Simulation summary

[LC-ωPBE] Si dangling bond (backed by two Si and one O) near the interface of SiO2 on Si(001) (model 3), 0.7 Å into the Si from interface 2, total charge 0, reaction: Si• + H2 → Si-H + H (remark: one path at one site in one model; the released atom ends up bonded, not free; the same calculation in HSE06 missed its lab check): forward barrier = 0.76 eV, reverse barrier = 0.75 eV, reaction energy (final less initial state) = 0.00 eV
[r2SCAN+rVV10] silicon dangling bond with two N neighbors and one O neighbor, near the interface between Si(001) and Si4O5N2, 1.9 Å into the amorphous Si4O5N2 from interface 1, total charge 0, reaction: Si• + H2 → Si-H + H (remark: one path at one site in one model; not checked against measurements): forward barrier = 0.61 eV, reverse barrier = 0.11 eV, reaction energy (final less initial state) = 0.51 eV
[DFT (r2SCAN)] unsaturated Si bond on an Si atom bonded to one Ge, one O and one Si near the interface of HfO2/SiO2 on Si0.5Ge0.5(001) with the in-plane lattice constant of Si, 0.4 Å into the Si0.5Ge0.5 from interface 4, the lower (001) face of Si0.5Ge0.5 against SiO2, total charge +1, reaction: Si-H + H on an anion → bare Si + H2 (remark: one path at one site in one model; the reactants have a lower arrangement; the same calculation in HSE06 missed its lab check): forward barrier = 0.75 eV, reaction energy (final less initial state) = 0.04 eV
[HISS] regular C-C bond near the interface of SiO2 with the (0001) and (000-1) faces of 4H-SiC (model 4), 1.1 Å into the 4H-SiC from interface 1, the Si face, (0001), of 4H-SiC against SiO2, total charge 0, reaction: C-C + NH3 → C-NH2 + H-C (remark: one path at one site in one model; not checked against measurements): forward barrier = 3.41 eV, reverse barrier = 2.30 eV, reaction energy (final less initial state) = 1.11 eV
[hybrid DFT (HSE06)] In dangling bond with two As and one O back bonds near the interface between HfO2 and In-terminated InAs(001), 0.3 Å into the InAs from interface 1, the upper cation-terminated (001) face of InAs against HfO2, total charge 0, reaction: In• + H2 → In-H + H (remark: one path at one site in one model; the released atom ends up bonded, not free; not checked against measurements): forward barrier = 1.43 eV, reverse barrier = 0.24 eV, reaction energy (final less initial state) = 1.19 eV
[hybrid DFT (HSE06)] Ge dangling-bond defect of the Ge_2O≡Ge type near the interface of GeO2 on Ge(001), 0.9 Å into the Ge from interface 1, total charge 0, reaction: Ge-H + H2O → Ge-OH + H2 (remark: one path at one site in one model; an end point may not be fully relaxed; more than one step, with one saddle converged; the path dips below its start; not checked against measurements): forward barrier = 0.99 eV
[DFT (r2SCAN)] N vacancy near the Si3N4/GaN interface, polar faces of GaN, 5.1 Å into the amorphous Si3N4 from interface 1, the Ga face, (0001), of GaN against Si3N4, total charge +1, reaction: among the atoms of the N vacancy + H2, a step that breaks Si-N, Si-N and H-H and forms H-Si, N-Si, Si-H, Si-H and Si-N (remark: one path at one site in one model; a more direct path may be much lower; not checked against measurements): forward barrier = 0.52 eV
[DFT (r2SCAN)] O vacancy near the amorphous La2O3/amorphous SiO2 interface, 0.5 Å into the amorphous La2O3 from interface 1, total charge +1, reaction: H in the O vacancy → the vacancy + H on a nearby anion (remark: one path at one site in one model; not checked against measurements): forward barrier = 1.25 eV, reverse barrier = 0.66 eV, reaction energy (final less initial state) = 0.59 eV
[HISS] a Si dangling bond (backed by three Si) near the interface of Al2O3 on Si(001), 0.9 Å into the Si from interface 1, the upper (001) face of Si against Al2O3, total charge 0, reaction: Si• + NH3 → Si-NH2 + H (remark: one path at one site in one model; the bonds that change differ from those named; the released atom ends up bonded, not free; not checked against measurements): forward barrier = 2.02 eV
[DFT (r2SCAN)] •Ge≡Si3 dangling-bond center close to the SiO2/relaxed Si0.75Ge0.25(001) interface, 0.5 Å into the Si0.75Ge0.25 from interface 2, total charge +1, reaction: Ge-H + H in a bond of the channel → bare Ge + H2 (remark: one path at one site in one model; the reactants have a lower arrangement; the same calculation in HSE06 missed its lab check): forward barrier = 0.88 eV, reaction energy (final less initial state) = 0.05 eV
[HISS] an O vacancy near the interface of amorphous SiO2 on amorphous InGaZnO4 (model 2), 3.4 Å into the amorphous InGaZnO4 from interface 2, total charge +2, reaction: H in the O vacancy + H on a nearby anion → the vacancy + H2 (remark: one path at one site in one model; more than one step, with one saddle converged; not checked against measurements): forward barrier = 1.83 eV
[HISS] O vacancy near the amorphous HfO2/amorphous InGa3Zn2O8 interface, 5.8 Å into the amorphous HfO2 from interface 1, total charge +1, reaction: H in the O vacancy → the vacancy + H on a nearby anion (remark: one path at one site in one model; may include a change elsewhere in the stack; not checked against measurements): forward barrier = 2.83 eV